Calculated properties

DFT (r2SCAN) gives InTiZr3 in Cmcm an average atomic basin volume of zirconium from Bader analysis of 21.1 Å^3, an average atomic basin volume of titanium from Bader analysis of 16.8 Å^3 and an average atomic basin volume of indium from Bader analysis of 28.2 Å^3. DFT (r2SCAN) predicts that Ga2ZnZr2 in Fdd2 has a perceptual lightness L* of 74, an a* (CIELAB colour) of 1, a b* value of 2 and a chroma C* of 3.